Calculated properties

Formula & System & Functional & Remark & Result \\
\hline
S-for-Si substitution at the coincidence interface of N-terminated wurtzite AlN(000-1) on tetragonal MoSi2(110) & substitutional at the most loosely packed Si site, 0.71 nm² per solute, 4:9 supercell matching, rotation 0.1°, in-plane strain in AlN of -2.8% and -3.1% & r2SCAN & not checked against measurements; an idealized interface, with no sites tried inside the AlN & segregation energy from substitutional solution in the MoSi2 bulk (negative when the solute is bound) -1.27 eV \\
indium gallium oxide (amorphous, 3 In per 1 Ga) & Ga atom (bonded to 4 O; 3.52 Å from the defect) at interstitial H (charge +1; as a hydroxyl; nearest metals In at 2.5 Å, In at 2.7 Å, In at 2.9 Å, In at 3.0 Å and In at 3.1 Å) & HSE06 on r2SCAN geometries & such values missed their lab check; a learned potential made the glass & ⁷¹Ga quadrupolar coupling constant C_Q -25.4 MHz \\
reaction AlH3(N(CH3)3)* → AlH3* + N(CH3)3* on Al-terminated γ-TiAl(110) precovered with 8.8 CH3 per nm² & surface cell area 1.37 nm² & harmonic transition-state theory on rev-vdW-DF2 & this method missed its lab check on clean surfaces' barriers; the surface itself rearranges; counts from the reactant's rearranged layer; the search may have missed a lower arrangement of the layer; may include a further rebuilding of the surface; the layer is metastable; only an estimate, as no saddle converged; may be too fast, as any rise to the separated fragments isn't counted & log10 of the probability of reaction per impinging gas molecule at 300 °C, provided the layer does not block it 0.0 \\
amorphous InGaZnO4 (cooled at 270 K/ps) & Ga atom (bonded to 4 O; 3.16 Å from the defect) at interstitial H (charge +1; as a hydroxyl; nearest metals Ga at 2.4 Å, Zn at 2.5 Å, Ga at 3.2 Å, Ga at 3.3 Å and In at 3.4 Å) & HSE06 on r2SCAN geometries & such values missed their lab check; a learned potential made the glass; the sign means little, as η is near 1 & ⁷¹Ga quadrupolar coupling constant C_Q -10.1 MHz \\
gas-phase protonolysis CpRh(CO)2 + PH3 → Rh(PH2)(CO)2 + CpH & - & CCSD(T)//ωB97X-D3(BJ) & the same calculation in ωB97M-V missed its lab check on transition metals' reaction enthalpies & ΔH of reaction at 298 K 151.9 kJ/mol \\
hydroxylated hexagonal La2O3(0001), with 10.0 OH per nm² & surface O atom (bonded to 2 La, and to Ta of the adsorbate; 0.1 Å below the adsorbate-free surface's top heavy atom) beside the adsorbed product of the step O-H* + Ta(NtBu)(NEt2)3 → O-Ta(NtBu)(NEt2)2* + HNEt2, coverage 0.83 per nm² & r2SCAN on r2SCAN+rVV10 geometries & one of several forms of this termination; the surface is metastable, as it has a lower form; the product may have lower forms & Bader effective charge of oxygen in the ground state -1.28 e \\
hydroxylated monoclinic ZrO2(-111), with 4.5 bridging OH per nm² & Cl atom (bonded to 2 F, and to O of the surface) of intact adsorbed ClF3, coverage 0.75 per nm² & HSE06 ΔSCF on r2SCAN+rVV10 geometries & its lab check passed, but had no case like this; at best metastable, as a reacted form is lower; less sure, as electrons probably drifted into a level that the hole pulls down & E_B(Cl 2p3/2) (adsorbate-free surface E_vac = 0, calibrated to one experimental line) 208.85 eV \\
N atom adsorbed on the surface of a freestanding 1T-HfSe2 monolayer & - & rev-vdW-DF2 & the same atoms are lower as another defect; not checked against measurements & binding energy of the free neutral atom to the sheet (positive if bound) 2.24 eV \\